r2SCAN+D4 run on Tm4S3 (R-3m) finished: width of the photon-energy interval showing hyperbolic behaviour = 0.00 eV, CIELAB chroma = 10, L* colour parameter = 85, colour coordinate a* = -2, b* component in CIE L*a*b* color space = 10, lowest plasma energy ħω_p over all polarisations = 1.97 eV
r2SCAN run on Sb1 Y5 Zn2 (I4/mcm, tetragonal) finished: width of the photon-energy interval showing hyperbolic behaviour = 0.00 eV, CIELAB chroma = 11, L* colour parameter = 73.6, colour coordinate a* = 2, b* component in CIE L*a*b* color space = 11, lowest plasma energy ħω_p over all polarisations = 1.74 eV
r2SCAN run on Fe6 Ir1 Si1 (P4/mmm, tetragonal) finished: width of the photon-energy interval showing hyperbolic behaviour = 0.00 eV, CIELAB chroma = 4, L* colour parameter = 81, colour coordinate a* = 1, b* component in CIE L*a*b* color space = 4, lowest plasma energy ħω_p over all polarisations = 4.84 eV
r2SCAN run on Al6 Co1 (Cmcm, orthorhombic) finished: width of the photon-energy interval showing hyperbolic behaviour = 0.00 eV, CIELAB chroma = 4, L* colour parameter = 86, colour coordinate a* = 0.00, b* component in CIE L*a*b* color space = 4, lowest plasma energy ħω_p over all polarisations = 4.55 eV